GGA-PBEsol gives Ni_4/α-cristobalite SiO2(101), F coverage 4.9 per nm² (adsorption only, no surface reaction) (remark: the same calculation in r2SCAN+rVV10 missed its lab check) an energy of the heaped or upright form less the flat-lying form of -0.87 eV. r²SCAN+rVV10 predicts that the TiN(100)-supported In_5 cluster (bare support) (adsorption only, no surface reaction) (remark: this method missed its lab check; a larger cell may hold a lower, longer shape) has an energy of the heaped or upright form less the flat-lying form of 0.33 eV. GGA-PBEsol gives a 6-atom Cu cluster on Si(111), with one CH3 on each top Si atom (unreacted with the surface) (remark: the same calculation in r2SCAN+rVV10 missed its lab check) an energy of the heaped or upright form less the flat-lying form of -0.44 eV.